First-principles data

Formula	System	Theory	Remark	Result
α-cristobalite SiO2(101) with 4.9 single silanols per nm²	reaction O-AlMe(OiPr)* + H2O → O-AlMe(OH)* + iPrOH (co-reactant's ligand exchange; following O-H* + AlMe2(OiPr) → O-AlMe(OiPr)* + CH4; the grafted Al is bonded to one O and one OH of the surface), 1.63 nm² cell	transition-state theory on RPBE//r²SCAN+rVV10	r2SCAN+rVV10 missed its lab check on barriers; the products lie above the transition state	lg(k/s⁻¹) for passage over the barrier from the adsorbed state at 100 °C 9.4; lg(k/s⁻¹) for passage over the barrier from the adsorbed state at 200 °C 9.9; lg(k/s⁻¹) for passage over the barrier from the adsorbed state at 300 °C 10.2; lg(k/s⁻¹) for passage over the barrier from the adsorbed state at 400 °C 10.4
Ge(100)-(2×1), with one H on each dimer atom	reaction Ge-H* + SiH3(NiPr2) → Ge-NiPr2* + SiH4 (ligand's swap with surface hydrogen), 1.28 nm² cell	transition-state theory on HSE06-D3(BJ)//r²SCAN+rVV10	not checked against measurements	common logarithm of the rate constant in s⁻¹ for the adsorbed reactant to cross the barrier at 100 °C -10.6; common logarithm of the rate constant in s⁻¹ for the adsorbed reactant to cross the barrier at 200 °C -5.9; common logarithm of the rate constant in s⁻¹ for the adsorbed reactant to cross the barrier at 300 °C -2.7; common logarithm of the rate constant in s⁻¹ for the adsorbed reactant to cross the barrier at 400 °C -0.6
amorphous Si3N4 substrate covered with NH2 at 4.3 per nm² and NH at 4.3 per nm²	etch step (*N)2SiF2 + HF(g) + NH3(g) → (*N)SiF3 + *NH + NH3(g) (HF breaking the Si-N back bond, with NH3 as the proton's relay; once the site has reacted with 1 HF), at the Si that starts bonded to F at 1.59, F at 1.60, N at 1.71 and N at 1.73 Å, whose 1.71 Å bond breaks, 1.16 nm² cell	transition-state theory on r²SCAN+rVV10	this method missed its lab check on barriers; a lower path may exist; its edge-sharing tetrahedra may be unusually reactive; one patch of a glass that a learned potential made; one site of one small amorphous model; the surface is metastable, as it has a lower form	log10 of the rate constant in s⁻¹ for passage from the adsorbed state through the TS at 25 °C -3.8; log10 of the rate constant in s⁻¹ for passage from the adsorbed state through the TS at 250 °C 3.2; log10 of the rate constant in s⁻¹ for passage from the adsorbed state through the TS at 600 °C 7.0